We ran LAK on r2SCAN geometries on a Zn atom (bonded to 5 O; 3.95 Å from the defect) at an O vacancy holding one H (charge -1; as H on metal; the missing O was bonded to 2 In, 1 Ga and 1 Zn; nearest metals Zn at 1.8 Å, Ga at 1.9 Å, In at 2.0 Å, In at 2.6 Å and In at 3.8 Å) in underdense amorphous InGaZnO4 of density 5.24 g/cm³ (remark: such values missed their lab check; a learned potential made the glass; it may ionize in a larger cell; metals trap two of the electrons, and in HSE06 such forms are almost never as stable as charge +1) and found that its nuclear quadrupole coupling constant C_Q of ⁶⁷Zn is 8.9 MHz.